Compound & System & Theory & Remark & Result \\
\hline
CH3 adsorbate on Ir(111) & - & r2SCAN+rVV10//rev-vdW-DF2 & the same calculation in rev-vdW-DF2 missed its lab check on binding energies & harmonic free energy of adsorption at 10 Pa (200 °C) -0.97 eV; harmonic free energy of adsorption at 10 Pa (300 °C) -0.74 eV; harmonic free energy of adsorption at 10 Pa (400 °C) -0.52 eV \\
(Sc, Li) co-doped anatase TiO2 (2 Sc_Ti + 2 Li_i in 8 f.u.) & most stable ordering identified (P-1), optimized at zero stress & r2SCAN+rVV10 & not checked against measurements; functionals give different space groups & effective coordination number of Ti 5.6; largest displacement of Ti from its ideal site 0.10 Å; largest displacement of O from its ideal site 0.26 Å; mean bond length of Li 1.951 Å; shortest bond of Li 1.920 Å; effective coordination number of Li 4.5 \\
NH2N adsorbate on W(110) & - & r2SCAN+rVV10//rev-vdW-DF2 & the same calculation in rev-vdW-DF2 missed its lab check & formation energy (against NH3(g) and H2(g)) -0.50 eV \\
lone Cu adatom on the Sb-alloyed Co(0001) surface, with Sb in 25% of top-layer sites & - & r2SCAN+rVV10 & not checked against measurements; the added element's arrangement is assumed & hopping diffusion barrier in the easiest direction 0.337 eV; barrier for exchange with a surface atom 0.933 eV \\